Crystal & Functional & Remark & Result \\
\hline
Pt lattice-matched in-plane to an Zn(0001) substrate & PBEsol & the same calculation in r2SCAN+rVV10 missed its lab check on wetting & incremental formation energy per atom of layer 1 vs. unstrained bulk metal (negative values indicate wetting) 0.04 eV; differential formation energy per atom of monolayer 2 (reference: unstrained bulk metal) 0.31 eV; differential formation energy per atom of monolayer 3 (reference: unstrained bulk metal) 0.19 eV; change in surface energy on adding the first monolayer, relative to the bulk metal 0.10 J m⁻²; energy per film atom to move the first monolayer from on top of the substrate to just below its top layer -0.38 eV \\
pseudomorphic Pt on W(110) & r²SCAN+rVV10 & this method missed its lab check on wetting & incremental formation energy per atom of layer 1 vs. unstrained bulk metal (negative values indicate wetting) -1.05 eV; differential formation energy per atom of monolayer 2 (reference: unstrained bulk metal) 0.02 eV; differential formation energy per atom of monolayer 3 (reference: unstrained bulk metal) 0.21 eV; change in surface energy on adding the first monolayer, relative to the bulk metal -2.39 J m⁻²; first-layer binding energy per atom with respect to isolated gas-phase atoms (positive if bound) 7.16 eV; energy per film atom to move the first monolayer from on top of the substrate to just below its top layer 1.03 eV \\
pseudomorphic V on the bare W-face of WC(0001) & r²SCAN+rVV10 & this method missed its lab check on wetting & incremental formation energy per atom of layer 1 vs. unstrained bulk metal (negative values indicate wetting) 0.02 eV; differential formation energy per atom of monolayer 2 (reference: unstrained bulk metal) -0.03 eV; differential formation energy per atom of monolayer 3 (reference: unstrained bulk metal) 0.15 eV; change in surface energy on adding the first monolayer, relative to the bulk metal 0.04 J m⁻²; first-layer binding energy per atom with respect to isolated gas-phase atoms (positive if bound) 4.89 eV \\
Au lattice-matched in-plane to an Ta(100) substrate & rev-vdW-DF2 & the same calculation in r2SCAN+rVV10 missed its lab check on wetting & incremental formation energy per atom of layer 1 vs. unstrained bulk metal (negative values indicate wetting) -1.12 eV; differential formation energy per atom of monolayer 2 (reference: unstrained bulk metal) -0.21 eV; differential formation energy per atom of monolayer 3 (reference: unstrained bulk metal) 0.07 eV; change in surface energy on adding the first monolayer, relative to the bulk metal -1.64 J m⁻²; first-layer binding energy per atom with respect to isolated gas-phase atoms (positive if bound) 4.49 eV; energy per film atom to move the first monolayer from on top of the substrate to just below its top layer 1.86 eV \\
Nb lattice-matched in-plane to an Al(110) substrate & PBEsol & the same calculation in r2SCAN+rVV10 missed its lab check on wetting & incremental formation energy per atom of layer 1 vs. unstrained bulk metal (negative values indicate wetting) 0.87 eV; differential formation energy per atom of monolayer 2 (reference: unstrained bulk metal) 0.11 eV; differential formation energy per atom of monolayer 3 (reference: unstrained bulk metal) 0.16 eV; change in surface energy on adding the first monolayer, relative to the bulk metal 1.22 J m⁻²; energy per film atom to move the first monolayer from on top of the substrate to just below its top layer -1.38 eV \\
pseudomorphic Ni film on the bare MgO(100) surface & rev-vdW-DF2 & the same calculation in r2SCAN+rVV10 missed its lab check on wetting & incremental formation energy per atom of layer 1 vs. unstrained bulk metal (negative values indicate wetting) 2.09 eV; differential formation energy per atom of monolayer 2 (reference: unstrained bulk metal) -0.21 eV; differential formation energy per atom of monolayer 3 (reference: unstrained bulk metal) 0.10 eV; change in surface energy on adding the first monolayer, relative to the bulk metal 3.81 J m⁻² \\
pseudomorphic V film on the bare TaC(100) surface & RPBE & the same calculation in r2SCAN+rVV10 missed its lab check on wetting & incremental formation energy per atom of layer 1 vs. unstrained bulk metal (negative values indicate wetting) 0.84 eV; differential formation energy per atom of monolayer 2 (reference: unstrained bulk metal) -0.52 eV; differential formation energy per atom of monolayer 3 (reference: unstrained bulk metal) -0.12 eV; change in surface energy on adding the first monolayer, relative to the bulk metal 1.36 J m⁻²; first-layer binding energy per atom with respect to isolated gas-phase atoms (positive if bound) 3.99 eV \\
pseudomorphic Nb film on the bare ZrN(100) surface & PBEsol & the same calculation in r2SCAN+rVV10 missed its lab check on wetting & incremental formation energy per atom of layer 1 vs. unstrained bulk metal (negative values indicate wetting) 1.18 eV; differential formation energy per atom of monolayer 2 (reference: unstrained bulk metal) -0.27 eV; differential formation energy per atom of monolayer 3 (reference: unstrained bulk metal) -0.32 eV; change in surface energy on adding the first monolayer, relative to the bulk metal 1.80 J m⁻² \\
Ag lattice-matched in-plane to an Ir(110) substrate & RPBE & the same calculation in r2SCAN+rVV10 missed its lab check on wetting & incremental formation energy per atom of layer 1 vs. unstrained bulk metal (negative values indicate wetting) -0.54 eV; differential formation energy per atom of monolayer 2 (reference: unstrained bulk metal) 0.02 eV; differential formation energy per atom of monolayer 3 (reference: unstrained bulk metal) 0.04 eV; change in surface energy on adding the first monolayer, relative to the bulk metal -0.81 J m⁻²; first-layer binding energy per atom with respect to isolated gas-phase atoms (positive if bound) 2.56 eV; energy per film atom to move the first monolayer from on top of the substrate to just below its top layer 1.93 eV \\
Pt lattice-matched in-plane to an Hf(0001) substrate & PBEsol & the same calculation in r2SCAN+rVV10 missed its lab check on wetting & incremental formation energy per atom of layer 1 vs. unstrained bulk metal (negative values indicate wetting) -1.19 eV; differential formation energy per atom of monolayer 2 (reference: unstrained bulk metal) 1.01 eV; differential formation energy per atom of monolayer 3 (reference: unstrained bulk metal) 0.49 eV; change in surface energy on adding the first monolayer, relative to the bulk metal -2.21 J m⁻²; energy per film atom to move the first monolayer from on top of the substrate to just below its top layer 0.18 eV \\
pseudomorphic Ta on clean cubic TaN(100) & r²SCAN+rVV10 & this method missed its lab check on wetting; depends on the slab's thickness, as the crystal is unstable; a soft, vacancy-free slab, unlike the real crystal; the slab's layers can slide, which moves energies by 0.2 eV & incremental formation energy per atom of layer 1 vs. unstrained bulk metal (negative values indicate wetting) 0.65 eV; differential formation energy per atom of monolayer 2 (reference: unstrained bulk metal) -0.17 eV; change in surface energy on adding the first monolayer, relative to the bulk metal 1.08 J m⁻²; first-layer binding energy per atom with respect to isolated gas-phase atoms (positive if bound) 7.66 eV \\
pseudomorphic Ag on Re(0001) & r²SCAN+rVV10 & this method missed its lab check on wetting & incremental formation energy per atom of layer 1 vs. unstrained bulk metal (negative values indicate wetting) -0.22 eV; differential formation energy per atom of monolayer 2 (reference: unstrained bulk metal) -0.01 eV; differential formation energy per atom of monolayer 3 (reference: unstrained bulk metal) 0.02 eV; change in surface energy on adding the first monolayer, relative to the bulk metal -0.53 J m⁻²; first-layer binding energy per atom with respect to isolated gas-phase atoms (positive if bound) 3.39 eV; energy per film atom to move the first monolayer from on top of the substrate to just below its top layer 1.70 eV \\
Zn lattice-matched in-plane to an Mo(110) substrate & RPBE & the same calculation in r2SCAN+rVV10 missed its lab check on wetting & incremental formation energy per atom of layer 1 vs. unstrained bulk metal (negative values indicate wetting) -0.68 eV; differential formation energy per atom of monolayer 2 (reference: unstrained bulk metal) -0.03 eV; differential formation energy per atom of monolayer 3 (reference: unstrained bulk metal) 0.02 eV; change in surface energy on adding the first monolayer, relative to the bulk metal -1.54 J m⁻²; first-layer binding energy per atom with respect to isolated gas-phase atoms (positive if bound) 1.43 eV; energy per film atom to move the first monolayer from on top of the substrate to just below its top layer 1.28 eV \\
pseudomorphic Os on Ni(111) & PBEsol & the same calculation in r2SCAN+rVV10 missed its lab check on wetting & incremental formation energy per atom of layer 1 vs. unstrained bulk metal (negative values indicate wetting) 1.05 eV; differential formation energy per atom of monolayer 2 (reference: unstrained bulk metal) 1.25 eV; change in surface energy on adding the first monolayer, relative to the bulk metal 3.23 J m⁻²; first-layer binding energy per atom with respect to isolated gas-phase atoms (positive if bound) 8.41 eV \\
Ir lattice-matched in-plane to an Ta(100) substrate & RPBE & the same calculation in r2SCAN+rVV10 missed its lab check on wetting & incremental formation energy per atom of layer 1 vs. unstrained bulk metal (negative values indicate wetting) -1.36 eV; differential formation energy per atom of monolayer 2 (reference: unstrained bulk metal) 0.93 eV; differential formation energy per atom of monolayer 3 (reference: unstrained bulk metal) 0.36 eV; change in surface energy on adding the first monolayer, relative to the bulk metal -1.95 J m⁻²; first-layer binding energy per atom with respect to isolated gas-phase atoms (positive if bound) 7.89 eV; energy per film atom to move the first monolayer from on top of the substrate to just below its top layer 0.58 eV \\
V lattice-matched in-plane to an Cu(111) substrate & PBEsol & the same calculation in r2SCAN+rVV10 missed its lab check on wetting & incremental formation energy per atom of layer 1 vs. unstrained bulk metal (negative values indicate wetting) 0.78 eV; differential formation energy per atom of monolayer 2 (reference: unstrained bulk metal) 0.06 eV; differential formation energy per atom of monolayer 3 (reference: unstrained bulk metal) 0.17 eV; change in surface energy on adding the first monolayer, relative to the bulk metal 2.26 J m⁻²; energy per film atom to move the first monolayer from on top of the substrate to just below its top layer -0.35 eV \\